r2SCAN on HSE06 geometries run on monoclinic HfO2 [#14], molybdenum interstitial, charge +2, spin 1, about Ci symmetry, nucleus: O with 1 Mo at 2.08 Å and 3 Hf at 2.10 to 2.22 Å, 2.08 Å from the atom with the most spin, mean of 2 alike (remark: the ground state is unsure; in a test radical the isotropic part was over 25% off the all-electron value) finished: isotropic ¹⁷O hyperfine coupling a = -3.35 MHz, axial ¹⁷O hyperfine coupling b (A∥ = a + 2b) = -3.42 MHz
HSE06 hybrid DFT run on α-quartz SiO2 [P3221], C on Si's site next to P on Si's site, charge 0, spin 1/2, about C1 symmetry, nucleus: O with 1 C at 1.37 Å and 1 Si at 1.63 Å, 1.37 Å from the atom with the most spin (remark: this charge is never the stable one) finished: isotropic ¹⁷O hyperfine coupling a = -16.2 MHz, axial ¹⁷O hyperfine coupling b (A∥ = a + 2b) = -18.1 MHz, quadrupole coupling eQVzz/h of ¹⁷O = -9.24 MHz, field-gradient asymmetry η = 0.39, net spin on the atom (in its Voronoi cell) = 0.095 electrons, net s spin on the atom (in its PAW sphere) = 0.002 electrons
HSE06 hybrid DFT run on InGaZnO4 [#10], silicon-oxygen pair (Si_Ga–O_i), Ga and Zn ordered in rows, charge 0, spin 1/2, about C1 symmetry, nucleus: O with 1 Si at 1.70 Å and 1 Ga at 1.83 Å, 2.02 Å from the atom with the most spin (remark: this charge is never the stable one) finished: isotropic ¹⁷O hyperfine coupling a = -71.2 MHz, axial ¹⁷O hyperfine coupling b (A∥ = a + 2b) = -71.6 MHz, quadrupole coupling eQVzz/h of ¹⁷O = 7.30 MHz, field-gradient asymmetry η = 0.60, net spin on the atom (in its Voronoi cell) = 0.421 electrons, net s spin on the atom (in its PAW sphere) = 0.012 electrons
DD-PBE0 on HSE06 geometries run on HfZrO4 [Pc], Ti on Hf's site, polar orthorhombic phase, Hf and Zr in alternate (001) planes, charge -1, spin 1/2, about C1 symmetry, nucleus: O with 1 Ti at 2.03 Å and 2 Zr at 2.03 to 2.15 Å, 2.03 Å from the atom with the most spin finished: isotropic ¹⁷O hyperfine coupling a = 3.08 MHz, axial ¹⁷O hyperfine coupling b (A∥ = a + 2b) = -0.66 MHz, quadrupole coupling eQVzz/h of ¹⁷O = 1.48 MHz, net spin on the atom (in its Voronoi cell) = -0.003 electrons